DFT results

Within DFT-r2SCAN, carborundum (F-43m, #216) (under negative hydrostatic pressure) is found to have a hydrostatic stress per unit linear strain (3B, three times the bulk modulus) of 682 GPa.

Within DFT-HSE06, interstitial Ir in alpha-Al2O3 (R-3c) (charge 0, spin 1/2, about C1 symmetry, nucleus: O with 3 Al at 1.81 to 1.98 Å and 1 Ir at 2.05 Å, 2.05 Å from the atom with the most spin) (remark: this charge is never the stable one) is found to have a ¹⁷O isotropic hyperfine coupling constant of -27.0 MHz, an axial component of the ¹⁷O hyperfine tensor, (A∥ − A_iso)/2 of -10.0 MHz, a CQ(¹⁷O) of 2.71 MHz, a η_EFG of 0.83, a Voronoi spin population of the atom of 0.062 electrons and a PAW-sphere s spin population of the atom of 0.003 electrons.

Within r2SCAN+rVV10, polar orthorhombic (Pca21) Hf0.5Zr0.5O2 with Be on 3.12% of the cation sites and compensating vacancies on 1.56% of the O sites ((111) film at +2% biaxial strain, one quasi-random Zr16Hf15BeO63 cell, uniform polarization reversal through the tetragonal structure) is found to have a cell volume per cation at the saddle point of 34.02 Å³ and a theoretical VBM–CBM gap (at the transition state) of 4.44 eV.

Within optB88-vdW//rev-vdW-DF2, CH3CH(CH3)OH* dissociation into CH3CH(CH3)O* + H* on the Ir(111) surface at an acac coverage of 3.1 nm⁻² (1.61 nm² cell, acac: acetylacetonate) (remark: the same calculation in rev-vdW-DF2 missed its lab check on clean surfaces' barriers; the layer has a lower arrangement that the search missed; the search may have missed a lower arrangement of the layer) is found to have an activation energy (Ea) relative to the adsorbed reactant state of 0.99 eV and an Ea,app (from the gas-phase reactant) of 0.44 eV.